## In$_{3}$Au$_{3}$Ba (space group Pmmn)
r2SCAN+D3(BJ)-ATM results
cell volume per atom: 23.9 A^3/atom

## Zn$_{2}$ZrMg (space group Fm$\bar{3}$m), (110) facet, d$_{slab}$ = 6.9 Å
r²SCAN results
⟨d$_{NN}$⟩: 2.798 Å
z$_{max}$ − z$_{min}$ of the slab's atomic positions: 4.995 Å
shortest interatomic distance: 2.741 Å

## ZrHfS$_{4}$ (space group P2/m)
r2SCAN+D3(BJ) results
ΔH$_{mix}$ relative to HfS$_{2}$ (R$\bar{3}$m) and ZrS$_{2}$ (R$\bar{3}$m): 0.994 meV/atom

## K2HgTe2 (space group C2/m), (001) surface, 8.4 Å film
HISS results
calculated energy band gap: 2.91 eV

## Ge$_{3}$SeTe$_{2}$ (space group P3m1), (11$\bar{2}$0) facet, d$_{slab}$ = 8.2 Å
BEEF-vdW results
EA: 4.26 eV

## Ba$_{4}$PoI$_{4}$ (space group C2/m), Te substitutional on I (5-fold site), on 1 of 12 sublattice sites
WC results
electronic DOS in a window of about ±0.4 eV centered on the Fermi energy: 0.527 states/eV per atom

## BSF (space group Amm2), Se substitutional on S, on 1 of 8 sublattice sites
rVV10 results
calculated widest band gap in the vicinity of the Fermi level: 2.325 eV
calculated highest occupied to lowest unoccupied eigenvalue gap: 2.325 eV

## MoW$_{4}$S$_{10}$ (space group R3m), P substitutional on S (site 5 of 10), on 1 of 30 sublattice sites
r2SCAN+D3(BJ) results
lattice constant a: 3.176 Å
cell parameter along the c axis: 91.75 Å
avg. dopant–NN distance (3 neighbors): 2.410 Å
relative change in mean atomic volume: -0.724 %

## BaIrRhSi2 (space group I-4m2), (100) surface, 6.1 Å film
WC results
electronic DOS in a window of about ±0.2 eV centered on the Fermi energy: 0.530 states/eV per atom

## Ru$_{4}$VHf$_{5}$ (space group P4/mmm), (110) facet, d$_{slab}$ = 6.8 Å
GGA-PBEsol results
remark: doubtful
electronic DOS in a window of about ±0.2 eV centered on the Fermi energy: 0.818 states/eV per atom
spin polarization near E$_{F}$: -3.05 %
maximum local spin moment: 2.067 μB

## Heusler AlRh$_{2}$Mn, (110) facet, d$_{slab}$ = 8.4 Å
r2SCAN+rVV10 results
electron work function: 4.72 eV

## Ru$_{3}$TaTi$_{2}$ (space group Cmmm), (100) facet, d$_{slab}$ = 8.7 Å
GGA-PBEsol results
electron work function: 4.67 eV